DFT results

Task: estimate the HSE06 with spin-orbit coupling where it matters, averaged at 300 K, over all directions result for monoclinic FeSbO₂F₂ (C2/c) (remark: without spin-orbit coupling).
Answer: ⟨mh*⟩ (HSE06) 1.59 m_0

Task: estimate the HSE06 with spin-orbit coupling where it matters, averaged at 300 K result for Cs2SnI6 (Fm-3m) (carriers: holes).
Answer: ⟨mh*⟩ (HSE06) 0.92 m_0

Task: estimate the HSE06 with spin-orbit coupling where it matters, averaged at 300 K result for trigonal Tl₂O (P3̄m1).
Answer: ⟨mh*⟩ (HSE06) 0.25 m_0

Task: estimate the HSE06 with spin-orbit coupling where it matters, averaged at 300 K, over all directions result for Tl2S3 (P63mc) (carriers: both).
Answer: ⟨mh*⟩ (HSE06) 0.88 m_0

Q: What does HSE06 with spin-orbit coupling where it matters, averaged at 300 K, over all directions give for monoclinic Tl₃FeS₄ (C2) (carriers: holes) (remark: without spin-orbit coupling)?
A: The ⟨mh*⟩ (HSE06) is 0.99 m_0.

Q: What does HSE06 with spin-orbit coupling where it matters, averaged at 300 K, over all directions give for orthorhombic Ca₄YAsS₄ (Immm) (carriers: holes)?
A: The ⟨mh*⟩ (HSE06) is 0.54 m_0.

Q: What does HSE06 with spin-orbit coupling where it matters, averaged at 300 K give for tetragonal Sr₄Bi₂Te (I4̄2d) (carriers: both)?
A: The ⟨mh*⟩ (HSE06) is 0.27 m_0.

Q: What does HSE06 with spin-orbit coupling where it matters, averaged at 300 K give for tetragonal TiSn₂O₄ (P4₂/mbc) (carriers: holes)?
A: The ⟨mh*⟩ (HSE06) is 1.34 m_0.

Q: What does HSE06 with spin-orbit coupling where it matters, averaged at 300 K give for tetragonal Sr₈Sb₄SeS (I4̄) (carriers: both)?
A: The ⟨mh*⟩ (HSE06) is 0.44 m_0.

Task: estimate the HSE06 with spin-orbit coupling where it matters, averaged at 300 K, over all directions result for orthorhombic AuVO₃ (Imma) (carriers: holes).
Answer: ⟨mh*⟩ (HSE06) 0.73 m_0

Task: estimate the HSE06 with spin-orbit coupling where it matters, averaged at 300 K result for rock salt AgCl (Fm3̄m).
Answer: ⟨mh*⟩ (HSE06) 0.82 m_0

Q: What does HSE06 with spin-orbit coupling where it matters, averaged at 300 K, over all directions give for rhombohedral GeSe?
A: The ⟨mh*⟩ (HSE06) is 0.25 m_0.